| formula | theory | remark | thermochemical reaction threshold ΔE(0 K) [eV] |
|---|---|---|---|
| gas-phase dissociative electron attachment e⁻ + Nb(vinyl)Cl4 → Nb(vinyl)Cl3 + Cl⁻ | B2GP-PLYP-D3(BJ)//ωB97X-D3(BJ) | not checked against measurements | -0.29 |